Calculated properties

Formula & Space group & Method & CBM effective mass [m_e] \\
\hline
Al2S2Se & Immm & optB88-vdW & 0.57 \\